First-principles data

With r²SCAN+rVV10, we obtain for a surface Mo atom (bonded to 10 Mo, and to 2 C and W of the adsorbate; level with the adsorbate-free surface's top heavy atom) beside the adsorbed product of the step W(CO)5* → W(CO)4* + CO* (earlier: W(CO)6 dissociates at its bond to CO) on bare Mo(110) surface (coverage 0.89 × 10¹⁴ cm⁻²) (remark: the product may have lower forms) a minimum Mo–Mo bond length of 2.57 Å, a largest bond length d(Mo–Mo) of 3.27 Å, a shortest Mo–C_ads bond distance of 2.14 Å, a max. Mo-C bond length (substrate-adsorbate) of 2.31 Å and a distance from surface Mo to the bonded W atom of the adsorbate of 2.63 Å.